Computed values

With DFT (r2SCAN), we obtain for the copper mercury zinc sulfide Cu<sub>6</sub>Hg<sub>2</sub>Zn<sub>3</sub>S<sub>9</sub> in I-4m2 a net magnetic moment μ of 0.0 μ_B/atom.
With DFT (r2SCAN), we obtain for the v<sub>O</sub>[0] defect in potassium strontium bismuth oxide KSrBi<sub>2</sub>O<sub>6</sub> in Pmc2<sub>1</sub> (μ_O at the O-rich limit) an E<sub>form</sub> of 1.0 eV.